DFT results

* trigonal GeSiCSn (P3m1, No. 156): PBE+D3(BJ) density of states N(E) averaged over approximately E_F ± 0.4 eV 0.062 states/eV per atom
* trigonal Cd₅ZnO₆ (P3̄m1, No. 164), neutral vacancy on the O sublattice (site 1 of 3), 36-atom cell: GGA-PBEsol computed energy gap between occupied and unoccupied states 0.000 eV
* KSn2AsBr2 (P-6m2), (11-20) surface, 4.2 Å film: HSE computed E_g^dir 1.915 eV
* tetragonal germanium dioxide, (1 0 0) facet, 4.4 Å film: DFT-LDA (remark: doubtful: it includes the strain energy of another functional's geometry) surface energy 1.4 J/m2
* monoclinic ordered Hf₀.₅Zr₀.₅O₂ (Pc, No. 7): DFT-LDA (remark: doubtful: it includes the strain energy of another functional's geometry) formation energy -3.9 eV per atom
* orthorhombic Mn₃S₂Se (Immm, No. 71): PET-OMat-S (machine-learned potential) G_VRH 39.73 GPa, polycrystalline Young's modulus (Hill) 82.09 GPa
* orthorhombic LiAgCl₂ (Pmmn, No. 59): r²SCAN average ε_∞ 3.656, static refractive index n(0) averaged over directions 1.912
* B2NP (P3m1), Si substituting for P, 1 in 9: GGA-PBEsol lattice constant a 2.863 angstrom, c-axis lattice parameter 4.891 angstrom, average distance from the dopant site to its 4 nearest neighbors 1.927 angstrom, relative change in volume per atom -0.143 %
* rhombohedral Ti₃Hf₂C₂N₃ (R3m, No. 160): PET-MAD-S 1.6 (machine-learned potential) formation energy -1.6 eV per atom
* monoclinic Al₂Ga₄P₃As₃ (Cm, No. 8), Si on the P site (next to 1 Al and 3 Ga), 1 in 9: GGA-PBE computed largest energy gap near the Fermi level 1.036 eV, computed energy gap between occupied and unoccupied states 0.000 eV
* BaSrF2Cl2 (Imma), (110) surface, 8.6 Å film: revTPSS electron affinity (EA) 1.1 eV
* cubic TaW₃C₄ (Pm3̄m, No. 221): PET-OMAD-S (machine-learned potential) G_VRH 136.6 GPa, polycrystalline Young's modulus (Hill) 362.9 GPa, maximum zone-centre phonon frequency ω_max of the modelled cell 616.2 cm⁻¹